Simulation summary

At the r²SCAN shifted to the HSE06 gap+SOC level, CsLiCeTe3 (P21/m) shows a refractive index n (λ → ∞) of 2.61, an electronic part of the relative permittivity (ε_el) of 6.79, a n at 589 nm of 2.88, a long-wavelength birefringence of 0.369, a birefringence at 589 nm of 0.365 and an absorption threshold for vertical transitions at α = 1 μm⁻¹ of 1.35 eV.
According to r²SCAN shifted to the HSE06 gap, rhombohedral Fr2LiPd3F12 (R-3m) has a refractive index n (λ → ∞) of 1.88, an electronic part of the relative permittivity (ε_el) of 3.54, a n at 589 nm of 2.13, a long-wavelength birefringence of 0.224, a birefringence at 589 nm of 0.551 and an absorption threshold for vertical transitions at α = 1 μm⁻¹ of 2.30 eV.
According to r²SCAN shifted to the HSE06 gap+SOC, tetragonal K2BiAlTe4 (I-42m) has a refractive index n (λ → ∞) of 3.00, an electronic part of the relative permittivity (ε_el) of 8.99, a n at 589 nm of 3.09, a long-wavelength birefringence of 0.652, a birefringence at 589 nm of 1.437 and an absorption threshold for vertical transitions at α = 1 μm⁻¹ of 1.40 eV.
At the r²SCAN shifted to the HSE06 gap level, tetragonal Cs2CaP4O12 (I-4) shows a refractive index n (λ → ∞) of 1.57, an electronic part of the relative permittivity (ε_el) of 2.47, a n at 589 nm of 1.58, a long-wavelength birefringence of 0.018, a birefringence at 589 nm of 0.019 and a constringence of 77.
At the r²SCAN shifted to the HSE06 gap level, monoclinic Ho5YN6 (C2/m) shows a refractive index n (λ → ∞) of 3.00, an electronic part of the relative permittivity (ε_el) of 8.99, a n at 589 nm of 2.98, a long-wavelength birefringence of 0.000, a birefringence at 589 nm of 0.002 and an absorption threshold for vertical transitions at α = 1 μm⁻¹ of 1.39 eV.
At the r²SCAN shifted to the HSE06 gap level, monoclinic zinc molybdenum oxide (P2_1/c) shows a refractive index n (λ → ∞) of 2.01, an electronic part of the relative permittivity (ε_el) of 4.02, a n at 589 nm of 2.06, a long-wavelength birefringence of 0.020, a birefringence at 589 nm of 0.021 and a constringence of 28.
According to r²SCAN shifted to the HSE06 gap+SOC, monoclinic Pb2HgO2IBr (Cm) has a refractive index n (λ → ∞) of 2.44, an electronic part of the relative permittivity (ε_el) of 5.97, a n at 589 nm of 2.62, a long-wavelength birefringence of 0.179, a birefringence at 589 nm of 0.237 and an absorption threshold for vertical transitions at α = 1 μm⁻¹ of 2.98 eV.
According to r²SCAN shifted to the HSE06 gap, Mg2PuN3 (Pnma) has a refractive index n (λ → ∞) of 2.68, an electronic part of the relative permittivity (ε_el) of 7.17, a n at 589 nm of 2.94, a long-wavelength birefringence of 0.078, a birefringence at 589 nm of 0.117 and an absorption threshold for vertical transitions at α = 1 μm⁻¹ of 2.53 eV.
At the r²SCAN+rVV10 shifted to the HSE06 gap level, caesium silver indium chloride double perovskite (Fm-3m) shows a refractive index n (λ → ∞) of 1.85, an electronic part of the relative permittivity (ε_el) of 3.41, a n at 589 nm of 1.90, an absorption threshold for vertical transitions at α = 1 μm⁻¹ of 3.12 eV, a calculated excess of the optical onset over the energy gap of 0.75 eV and an absorption threshold for vertical transitions at α = 10 μm⁻¹ of 4.23 eV.
At the r²SCAN shifted to the HSE06 gap level, monoclinic CaZn3O4 (Cm) shows a refractive index n (λ → ∞) of 1.90, an electronic part of the relative permittivity (ε_el) of 3.60, a n at 589 nm of 1.96, a long-wavelength birefringence of 0.024, a birefringence at 589 nm of 0.031 and a constringence of 15.
At the r²SCAN+rVV10 shifted to the HSE06 gap level, La2ZnSe4 (Fd-3m) shows a refractive index n (λ → ∞) of 2.58, an electronic part of the relative permittivity (ε_el) of 6.66, a n at 589 nm of 2.95, an absorption threshold for vertical transitions at α = 1 μm⁻¹ of 2.04 eV, a calculated excess of the optical onset over the energy gap of 1.05 eV and an absorption threshold for vertical transitions at α = 10 μm⁻¹ of 2.78 eV.
According to r²SCAN+U shifted to the HSE06 gap, rhombohedral K2NaVF6 (R-3m) has a refractive index n (λ → ∞) of 1.44, an electronic part of the relative permittivity (ε_el) of 2.07, a n at 589 nm of 1.45, a constringence of 82, an absorption threshold for vertical transitions at α = 1 μm⁻¹ of 3.73 eV and a calculated excess of the optical onset over the energy gap of 0.14 eV.
At the r²SCAN+rVV10 shifted to the HSE06 gap level, monoclinic K3SiTe3 (C2/m) shows a refractive index n (λ → ∞) of 2.22, an electronic part of the relative permittivity (ε_el) of 4.94, a n at 589 nm of 2.40, a long-wavelength birefringence of 0.123, a birefringence at 589 nm of 0.150 and a constringence of 8.3.
According to r²SCAN shifted to the HSE06 gap, monoclinic TlLa2IO8 (C2/m) has a refractive index n (λ → ∞) of 1.99, an electronic part of the relative permittivity (ε_el) of 3.96, a n at 589 nm of 2.04, a long-wavelength birefringence of 0.204, a birefringence at 589 nm of 0.224 and a constringence of 29.
At the r²SCAN shifted to the HSE06 gap+SOC level, monoclinic Cs3La2BiSe6 (C2/m) shows a refractive index n (λ → ∞) of 2.47, an electronic part of the relative permittivity (ε_el) of 6.08, a n at 589 nm of 2.76, a long-wavelength birefringence of 0.146, a birefringence at 589 nm of 0.239 and an absorption threshold for vertical transitions at α = 1 μm⁻¹ of 2.74 eV.
At the r²SCAN+U shifted to the HSE06 gap level, orthorhombic Li5CrF8 (Cmmm) shows a refractive index n (λ → ∞) of 1.43, an electronic part of the relative permittivity (ε_el) of 2.04, a n at 589 nm of 1.44, a long-wavelength birefringence of 0.020, a birefringence at 589 nm of 0.020 and a constringence of 86.
At the r²SCAN+U shifted to the HSE06 gap level, triclinic Mn3Ti3Sb2O16 (P1) shows a refractive index n (λ → ∞) of 2.19, an electronic part of the relative permittivity (ε_el) of 4.78, a n at 589 nm of 2.31, a long-wavelength birefringence of 0.191, a birefringence at 589 nm of 0.222 and an absorption threshold for vertical transitions at α = 1 μm⁻¹ of 2.33 eV.
At the r²SCAN+U shifted to the HSE06 gap level, rhombohedral LiGd2FeO6 (R-3) shows a refractive index n (λ → ∞) of 2.52, an electronic part of the relative permittivity (ε_el) of 6.33, a n at 589 nm of 2.77, a long-wavelength birefringence of 0.018, a birefringence at 589 nm of 0.007 and a constringence of 6.0.
At the r²SCAN shifted to the HSE06 gap level, orthorhombic SrIrO4 (Cmc2_1) shows a refractive index n (λ → ∞) of 2.93, an electronic part of the relative permittivity (ε_el) of 8.60, a n at 589 nm of 3.91, a long-wavelength birefringence of 0.528, a birefringence at 589 nm of 1.627 and an absorption threshold for vertical transitions at α = 1 μm⁻¹ of 1.75 eV.
According to r²SCAN shifted to the HSE06 gap, monoclinic Sr2(PO4)I (P2_1/c) has a refractive index n (λ → ∞) of 1.75, an electronic part of the relative permittivity (ε_el) of 3.07, a n at 589 nm of 1.78, a long-wavelength birefringence of 0.024, a birefringence at 589 nm of 0.028 and a constringence of 38.
At the r²SCAN+rVV10 shifted to the HSE06 gap level, monoclinic C8H10BaN2O7 (C2/c) shows a refractive index n (λ → ∞) of 1.66, an electronic part of the relative permittivity (ε_el) of 2.76, a n at 589 nm of 1.68, a long-wavelength birefringence of 0.143, a birefringence at 589 nm of 0.157 and a constringence of 48.
According to r²SCAN+rVV10 shifted to the HSE06 gap, GeF4 (I-43m) has a refractive index n (λ → ∞) of 1.39, an electronic part of the relative permittivity (ε_el) of 1.93, a n at 589 nm of 1.40, a constringence of 88, an absorption threshold for vertical transitions at α = 1 μm⁻¹ of 8.26 eV and a calculated excess of the optical onset over the energy gap of 0.31 eV.
At the r²SCAN shifted to the HSE06 gap+SOC level, K5NaI6 (C2/m) shows a refractive index n (λ → ∞) of 1.74, an electronic part of the relative permittivity (ε_el) of 3.04, a n at 589 nm of 1.78, a long-wavelength birefringence of 0.000, a birefringence at 589 nm of 0.000 and a constringence of 26.
At the r²SCAN shifted to the HSE06 gap level, CuZnPdF6 (P-31c) shows a refractive index n (λ → ∞) of 1.64, an electronic part of the relative permittivity (ε_el) of 2.69, a n at 589 nm of 1.67, a long-wavelength birefringence of 0.035, a birefringence at 589 nm of 0.036 and a constringence of 30.
At the r²SCAN+U+rVV10 shifted to the HSE06 gap level, RbKV2Cl8 (R-3) shows a refractive index n (λ → ∞) of 1.69, an electronic part of the relative permittivity (ε_el) of 2.84, a n at 589 nm of 1.72, a long-wavelength birefringence of 0.003, a birefringence at 589 nm of 0.004 and a constringence of 25.
At the r²SCAN+rVV10 shifted to the HSE06 gap level, orthorhombic Ca2MgBiSb (Cmc2_1) shows a refractive index n (λ → ∞) of 3.21, an electronic part of the relative permittivity (ε_el) of 10.3, a n at 589 nm of 4.10, a long-wavelength birefringence of 0.090, a birefringence at 589 nm of 0.327 and an absorption threshold for vertical transitions at α = 1 μm⁻¹ of 1.54 eV.
At the r²SCAN shifted to the HSE06 gap level, orthorhombic NaHg2F5 (Cmcm) shows a refractive index n (λ → ∞) of 1.56, an electronic part of the relative permittivity (ε_el) of 2.43, a n at 589 nm of 1.59, a long-wavelength birefringence of 0.017, a birefringence at 589 nm of 0.017 and a constringence of 29.
At the r²SCAN shifted to the HSE06 gap level, monoclinic SrWN3 (C2/m) shows a refractive index n (λ → ∞) of 2.58, an electronic part of the relative permittivity (ε_el) of 6.67, a n at 589 nm of 2.96, a long-wavelength birefringence of 0.440, a birefringence at 589 nm of 0.984 and an absorption threshold for vertical transitions at α = 1 μm⁻¹ of 2.30 eV.
According to r²SCAN shifted to the HSE06 gap, rhombohedral RbIn3Cr2O8(OH)6 (R-3m) has a refractive index n (λ → ∞) of 1.86, an electronic part of the relative permittivity (ε_el) of 3.45, a n at 589 nm of 1.91, a long-wavelength birefringence of 0.040, a birefringence at 589 nm of 0.046 and a constringence of 20.
At the r²SCAN+U shifted to the HSE06 gap level, monoclinic CrH2P3O10 (P2_1/c) shows a refractive index n (λ → ∞) of 1.61, an electronic part of the relative permittivity (ε_el) of 2.58, a n at 589 nm of 1.62, a long-wavelength birefringence of 0.029, a birefringence at 589 nm of 0.031 and a constringence of 61.
According to r²SCAN+rVV10 shifted to the HSE06 gap, triclinic C6H6CoNO3P (P-1) has a refractive index n (λ → ∞) of 1.73, an electronic part of the relative permittivity (ε_el) of 3.00, a n at 589 nm of 1.76, a long-wavelength birefringence of 0.285, a birefringence at 589 nm of 0.316 and a constringence of 33.
At the r²SCAN+rVV10 shifted to the HSE06 gap level, RbTl2NpCl6 (R3) shows a refractive index n (λ → ∞) of 1.75, an electronic part of the relative permittivity (ε_el) of 3.05, a n at 589 nm of 1.78, a long-wavelength birefringence of 0.005, a birefringence at 589 nm of 0.003 and a constringence of 35.